| crystal | symmetry | case | functional | remark | result | experimental value |
|---|---|---|---|---|---|---|
| cubic BaTiO3 | Pm-3m | no spin | r2SCAN meta-GGA | - | formation energy -3.40 eV per atom | BaTiO3 (P4mm): formation enthalpy -1647 kJ/mol (298 K) |
| HgNi₈Co₃(PO₄)₈ | P1, no. 1 | - | r2SCAN+U | the magnetic order is undecided | largest atomic moment 2.61 μB; magnetisation 0.06 T; lead of parallel spins over the best other order -5 meV per magnetic atom | - |
| TiGeSe | P4/nmm, no. 129 | - | r2SCAN meta-GGA | - | bulk modulus 112 GPa | - |
| Ti₂Si | I4/mcm, no. 140 | (101) surface | the study of adsorption in BEEF-vdW (on RPBE's structures) | - | spread of the adsorption energy of H over BEEF-vdW's ensemble 0.08 eV; spread of the adsorption energy of S over BEEF-vdW's ensemble 0.20 eV; spread of the adsorption energy of H less that of S over BEEF-vdW's ensemble 0.20 eV | - |
| AlTi₃N₄ | Pm3̄m, no. 221 | neutral nitrogen-site vacancy (VN) | r2SCAN meta-GGA | - | change of the net moment by a vacancy 0.00 μB | - |
| cubic ruthenium(VIII) oxide | - | (310) surface | r2SCAN+rVV10 | - | surface energy 0.19 J/m² | - |
| MgAgAs-type PrPtBi | - | - | r2SCAN+rVV10 | - | bulk modulus 93 GPa | - |
| Tm6Fe2Tl | Immm | (100) surface | r2SCAN meta-GGA | - | adsorption energy of H by r2SCAN -1.228 eV; adsorption energy of CO by r2SCAN -3.29 eV; adsorption energy of H less that of CO by r2SCAN 2.06 eV | - |
| wurtzite-stannite copper magnesium tin sulfide | - | - | r2SCAN meta-GGA | - | calculated band gap 0.67 eV | Cu2MgSnS4 (I-42m): band gap 1.6 eV |
| Ti₄ZnIn₃ | P4/mmm, no. 123 | - | r2SCAN meta-GGA | - | largest atomic moment 0.81 μB; magnetisation 0.00 T; size of the spin polarisation at Fermi level 0.00 %; lead of parallel spins over the best other order -6 meV per magnetic atom | - |
| 6H-perovskite Ba₃MgIr₂O₉ | - | - | DFT (PBEsol) | - | bulk modulus 121 GPa | - |
| epsilon-Hf₃N₂ | - | dilute Cd impurity | r2SCAN meta-GGA | - | heat of solution of Cd 2.25 eV; heat of solution of Cd at saturation 2.25 eV; change of volume by one atom of Cd 1.8 Å³ | - |